DFT results

compound	symmetry	case	observed	method	remark	result
Ni2Pt2CoFeMn2	P4mm, tetragonal	1/1 superlattice	-	GGA-PBEsol	-	magnetic moment 1.68 μB/atom
ordered Rb0.5K0.5NbO3	P4mm, tetragonal	1/1 superlattice	-	GGA-PBEsol	doubtful: it includes the strain energy of another functional's geometry	ΔEf -2.64 eV per atom
bismuth sulphide	-	nanosheet, parallel-stacked bilayer with S directly above non-interfacial S	-	PET-OMat-S+D3(BJ) (machine-learned potential)	-	interlayer binding energy of the bilayer 0.310 J m-2
WSTe	-	nanosheet	-	DFT-LDA	doubtful	E_vac − E_CBM 3.33 eV
NbVO4	I-4m2, tetragonal	-	-	PBE+U	-	magnetic moment 0.33 μB/atom
ordered Hf0.5Ti0.5C	P4/mmm, tetragonal	-	-	r2SCAN+rVV10	-	calculated energy band gap 0.00 eV
ordered Ba0.5Sr0.5Cl2	Pmmn, orthorhombic	2/2 superlattice	-	DFT-LDA	-	electron band mass 0.32 m_0
ordered ThNBr0.5Cl0.5	P4mm, tetragonal	1/1 superlattice	-	GGA-PBEsol	-	hole effective mass (harmonic mean over directions) 1.093 m_0; G_VRH 42.96 GPa; Young's modulus (Voigt–Reuss–Hill average) 108.5 GPa; highest phonon frequency at q = 0 for the cell used in the calculation 561.0 cm⁻¹; Poisson's ratio νH in the Hill approximation 0.263; isotropic aggregate VP 3.953 km/s
AlGaPSb	Pm	2 + 2 superlattice	-	GGA-PBE	-	mass density 4.092 g/cc; mean nearest-neighbor separation 2.466 Å; a 8.325 Å; cell length b 4.149 Å; c-axis length 11.72 Å; β angle of the conventional unit cell 90.28 degrees
ordered MgSe0.5S0.5	P4/nmm, tetragonal	4/4 superlattice	-	PET-OMAD-S (machine-learned potential)	-	volume per atom 18.8 Å³/atom
HfZrSiGeO8	P2	2 + 2 superlattice	-	r²SCAN	doubtful: it includes the strain energy of another functional's geometry	ΔEf -3.15 eV per atom
rock-salt aluminum monophosphide	Fm-3m, cubic	-	AlP (cubic, F-43m): density 2.4 g/cm³ (300 K)	GGA-PBE	-	a 5.070 Å; mass density 2.953 g/cc; mean nearest-neighbor separation 2.535 Å; average distance between P and its 6 nearest neighbours 2.535 Å
Bi2SeTe2	-	nanosheet	-	rev-vdW-DF2	doubtful	ionization energy 6.06 eV
ordered NiGe0.5Si0.5	Pmm2, orthorhombic	-	-	PET-OMat-S (machine-learned potential)	-	volume per atom 12.4 Å³/atom
BiGaSb2Se6	P1, triclinic	1/1 superlattice	-	GLLB-SC	-	hole effective mass (harmonic mean over directions) 1.079 m_0
PtAg	Pmmm, orthorhombic	3/3 superlattice	-	GGA-PBEsol	-	mass density 16.04 g/cc; mean nearest-neighbor separation 2.765 Å; a 2.784 Å; cell length b 3.963 Å; c-axis length 8.529 Å; average distance between Pt and its 12 nearest neighbours 2.796 Å
AlGaP2	P3m1	4 + 4 superlattice	-	GGA-PBE	-	mass density 3.158 g/cc; mean nearest-neighbor separation 2.381 Å; a 3.884 Å; c-axis length 25.54 Å; average distance between Al and its 4 nearest neighbours 2.382 Å; average distance between Ga and its 4 nearest neighbours 2.385 Å
GaAlNP	Pc, monoclinic	2/2 superlattice	-	PET-MAD-S 1.6 (machine-learned potential)	-	volume per atom 15.2 Å³/atom
AgNaCl2	P4/nmm, tetragonal	4/4 superlattice	-	GGA-PBEsol	-	volume per atom 20.9 Å³/atom
ordered In0.5Ga0.5S	-	nanosheet	-	BLYP+D3	doubtful	E_vac − E_CBM 4.13 eV
Ni2Pt3CoFe2	Pmm2, orthorhombic	-	-	GGA-PBE	-	N(E) within ~0.4 eV of EF 0.855 states/eV per atom; spin polarization near the Fermi level -45.43 %; maximum local spin moment 3.057 μB
CoIrPt	P3m1, trigonal	-	-	PW91	not the ground state	N(E) within ~0.4 eV of EF 1.287 states/eV per atom; spin polarization near the Fermi level -9.14 %; maximum local spin moment 1.544 μB
In2Al2As2BiSb	Pmm2, orthorhombic	1/1 superlattice	-	GGA-PBEsol	-	ΔEf -0.12 eV per atom
AlSc2N3	Immm, orthorhombic	-	-	GGA-PBE	-	calculated energy band gap 0.50 eV
PtRuNi2Si2Ge2	P1	2 + 2 superlattice	-	GGA-PBE	-	N(E) within ~0.4 eV of EF 0.380 states/eV per atom
SnGe3Se2S2	Pm	-	-	GW (G₀W₀@PBE)	-	calculated energy band gap 1.04 eV
ordered Sn0.5Si0.5C	P63mc, hexagonal	-	-	GGA-PBE	-	volume per atom 13.4 Å³/atom
NiCoGeSi	Pmm2, orthorhombic	-	-	optB88-vdW	-	calculated energy band gap 0.00 eV
ordered In0.25Al0.75P	Amm2, orthorhombic	-	-	GGA-PBEsol	-	volume per atom 21.6 Å³/atom
ordered Zr0.5Ti0.5N	P4/mmm, tetragonal	1/1 superlattice	-	LAK	-	N(E) within ~0.4 eV of EF 0.437 states/eV per atom
rhombohedral trinickel disulphide	-	-	formation enthalpy -203 kJ/mol (trigonal, 298 K)	GGA-PBE	doubtful: it includes the strain energy of another functional's geometry	ΔEf -0.36 eV per atom
ordered Hf0.5Zr0.5N	P-6m2, hexagonal	-	-	DFT-LDA	-	ΔEf -2.14 eV per atom